DFT results

crystal; system; method; remark; electron affinity [eV]
WMoS2Te2; sheet, +1.2% biaxial strain in its plane; HSE06@PBE; -; 3.68
HfZrTiSe6; two-dimensional crystal; RPBE; -; 5.19
CdNi2Br6; sheet, +2% uniaxial strain in its plane, at right angles to a shortest lattice vector, other dimensions held; DFT (PBEsol); -; 5.23
WMoO6; two-dimensional crystal, under an in-plane biaxial strain of -2%; HSE06 hybrid DFT; doubtful; 7.56